Crystal; Space group; Case; Theory; Remark; Result; measured
CdInSbSe; -; (11-20)-oriented film, around 9 Å in thickness, indices relative to the ordered structure's axes, outermost Sb exchanged for Bi; HISS+SOC; -; theoretical smallest direct gap 1.652 eV; -
MnFeCoNi; #119; -; GGA-PBEsol; -; net moment 0.99 μB/atom; MnFeCoNi (fcc, Fm-3m): saturation moment per atom 0.19 μB (as-cast, not at 0 K)
Cd3HgZnS5; #1; Cu incorporated on the Cd sublattice (site 1 of 3), 1 out of 9; TM; doubtful: it includes the strain energy of another functional's geometry; substitution energy 1.48 eV; -
BaMn2Ge2 (100) surface; #139; 4.0 Å thick layer; PBEsol+SOC; -; net moment 1.28 μB/atom; -
LaZnAl; C2/m; (110) surface, 11.8 Å film; HSE; doubtful: it includes the strain energy of another functional's geometry; surface energy 1.39 J/m2; -
GaAl3N3P; #8; Si incorporated on the Al sublattice (site 3 of 6), 1 out of 12; HSE; -; substitution energy 2.53 eV; -
Pd4Ag (10-11) surface; #166; 7.1 Å thick layer; HSE; doubtful: it includes the strain energy of another functional's geometry; surface energy 1.38 J/m2; -
Sc4Mn4Pb3Si; #107; -; GGA-PBEsol; -; bulk modulus 93 GPa; -
Pd2B; #58; Ti incorporated on the Pd sublattice, 1 out of 16; TM; doubtful: it includes the strain energy of another functional's geometry; substitution energy 0.31 eV; -
CoNiGe4; Fmmm; neutral Ni vacancy, 24-atom cell, from the pure elements; PET-OMat-S (machine-learned potential); -; defect formation energy 0.64 eV; -
Cs2K2CdAsP; R3m; -; MS2; doubtful: it includes the strain energy of another functional's geometry; energy of mixing from Cs2K2CdP2 and Cs2K2CdAs2 in the R-3m structure 0.811 meV/atom; -
Fe2NiGa; #216; neutral antisite Ga on the Ni sublattice, 32 atoms per supercell; GGA-PBEsol; -; "mean outward shift of the defect site's first shell of neighbours 0.049 Å; largest shift of a host atom 0.085 Å"; -